Simulation summary

According to HSE, Ga₂AlInO₆ [R3, No. 146] (remark: doubtful: it includes the strain energy of another functional's geometry) has a ΔE_mix vs. R3 InGa₃O₆ and R3 InAl₃O₆ of -1.999 meV atom⁻¹.